Calculated properties

With r2SCAN+rVV10 on r2SCAN geometries, we obtain for one impact of a neutral 15 eV Ar atom on F/Si(100)-(2×1) (two F per dimer, one on each atom) (incident along the normal, on a line that passes 1.31 Å from Si 2.5 Å below the top and 0.63 Å from Si 3.9 Å below the top, slab at 0 K, at the moment of the greatest force on the projectile) (remark: not checked against measurements; one trajectory, not a mean) a potential energy (relative to the slab at rest and the projectile far away) of 7.77 eV. With RPBE on r2SCAN geometries, we obtain for one impact of a neutral 14.3 eV Xe atom on clean Pt(111) surface (polar angle of incidence 45°, impact parameters of 1.63 Å and 1.95 Å with respect to two first-layer Pt atoms, surface temperature 0 K, evaluated when the force on the projectile peaks) (remark: not checked against measurements; one trajectory, not a mean) a potential energy (relative to the slab at rest and the projectile far away) of 5.97 eV. Calculations on one impact of a neutral 25 eV He atom on clean W(100) surface (incident along the normal, on a line that passes 0.46 Å from W at the top and 1.80 Å from W 1.5 Å below the top, slab at 0 K, at the moment of the greatest force on the projectile) with r2SCAN+rVV10 on r2SCAN geometries (remark: not checked against measurements; one trajectory, not a mean) yield a potential energy (relative to the slab at rest and the projectile far away) of 20.45 eV. Calculations on one impact of a neutral 56 eV Ar atom on (0001) facet of a graphite crystal (incident along the normal, aimed at a point 0.1 Å from the middle of the widest gap between the top atoms, on a line that passes 1.32 Å from C at the top and 1.36 Å from C at the top, slab at 0 K, at the moment of the greatest force on the projectile) with PBEsol on r2SCAN geometries (remark: not checked against measurements; one trajectory, not a mean) yield a potential energy (relative to the slab at rest and the projectile far away) of 21.45 eV.